Calculated properties

DFT-r2SCAN run on In-Zn-O in the amorphous phase (In:Zn at. ratio 1:5), Zn atom (bonded to 4 O; 2.92 Å from the defect) at interstitial H (charge +1; as a hydroxyl; nearest metals Zn at 2.3 Å, Zn at 2.3 Å, Zn at 2.6 Å, Zn at 2.6 Å and Zn at 2.7 Å) (remark: such values missed their lab check; a learned potential made the glass) finished: C_Q(⁶⁷Zn) = 33.9 MHz, EFG tensor asymmetry = 0.59
LAK on r2SCAN geometries run on Ga-Zn-O in the amorphous phase (Ga:Zn at. ratio 1:5), Zn atom (bonded to 4 O; 2.79 Å from the defect) at interstitial H (charge -1; as H on metal; nearest metals Zn at 1.8 Å, Zn at 1.8 Å, Zn at 2.6 Å, Zn at 2.8 Å and Zn at 2.8 Å) (remark: such values missed their lab check; a learned potential made the glass; usually not the lowest form at this charge) finished: C_Q(⁶⁷Zn) = -22.8 MHz